DFT results

Within PBEsol+D3(BJ), the orthorhombic PbBrI(001) surface (Pnma, orthorhombic) (thickness t = 10.6 Å) is found to have an ionization potential of 6.2 eV.
Within optB88-vdW, RhPoBr (C2/m) is found to have a volume of 27 Å³ per atom.
La2PdNi4Sb3 (P-4m2) was studied in TASK, where its density of states within about 0.4 eV of the Fermi level equals 0.609 states/eV per atom.
the tetragonal Ni₆SiS₂(100) surface (I4mm, tetragonal) (thickness t = 3.5 Å) was studied in HISS (remark: doubtful: it includes the strain energy of another functional's geometry), where its surface energy equals 1.2 J/m².
Cd at the Sn position (9-fold site) in orthorhombic Ba₃In₂Sn₃ (Cmcm, orthorhombic) (dopant: Cd, 16.7%) was studied in LDA, where its density of states within about 0.4 eV of the Fermi level equals 0.472 states/eV per atom.
Within r²SCAN, H at the O position (4-fold site) in GdFeO3-type LaTiO₃ (substituted fraction x = 1/24) is found to have a substitution energy of 5.6 eV.
A neutral Ni-on-Hf antisite defect (14-fold site) in hexagonal HfPdNiAl (P6̄m2, hexagonal) (cell size N_atoms = 32) was studied in r²SCAN, where its mean outward shift of the defect site's first shell of neighbours equals -0.069 Å and its largest shift of a host atom equals 0.182 Å.
Within r²SCAN, Ta at the W position in double perovskite Ba₂ZnWO₆ (substituted fraction x = 1/4) (remark: doubtful) is found to have a net spin moment of the cell of 1 μB.
Within r2SCAN+D3(BJ), the rhombohedral MgSc₄PdCu₂(112̄0) surface (R3̄m, rhombohedral) (thickness t = 11.7 Å) is found to have a density of states within about 0.2 eV of the Fermi level of 0.822 states/eV per atom.
Within r2SCAN+D4, the rhombohedral La₂BiTe(112̄0) surface (R3̄m, rhombohedral) (thickness t = 4.6 Å) is found to have a surface energy of 0.9 J/m².
Ge at the Bi position in cubic Ti₆ZnBi (Pm3̄, cubic) (substituted fraction x = 1/4) was studied in rev-vdW-DF2, where its density of states within about 0.4 eV of the Fermi level equals 1.370 states/eV per atom.
A neutral vacancy on the S sublattice (site 3 of 4) in monoclinic Bi₅S₇ (C2/m, monoclinic) (supercell of 36 atoms, under sulfur-rich conditions) was studied in PBEsol, where its formation energy equals 1.2 eV.
Within MACE-MPA-0 (machine-learned potential), monoclinic Nb₈CuRh₇ (C2/m, monoclinic) (large pair separation) is found to have an interaction energy of the pair (negative for attraction) of -0.034 eV.
Within GW (G0W0 from r2SCAN), monoclinic Te₃SeO₈ (Pm, monoclinic) is found to have an onset of strong absorption (10 per μm) of 5.194 eV, a reflectance at 589 nm of 12.73 %, a refractive index at 589 nm of 2.109, an extinction coefficient at 589 nm of 0.000, a refractive index at 193 nm of 2.748 and an extinction coefficient at 193 nm of 1.249.
Within r2SCAN+SOC, Te at the S position (next to 2 Nb and 1 Ta) in a sheet of HfTaNb₂S₈ (substituted fraction x = 1/24) is found to have a density of states within about 0.4 eV of the Fermi level of 0.367 states/eV per atom.
Zn at the Cd position (site 1 of 3) in trigonal MgCd₃S₄ (P3m1, trigonal) (substituted fraction x = 1/12) was studied in r²SCAN, where its lattice constant a equals 4.107 Å, its lattice constant c equals 13.33 Å, its mean distance from the doped site to its 4 nearest neighbours equals 2.371 Å and its change in volume per atom equals -1.624 %.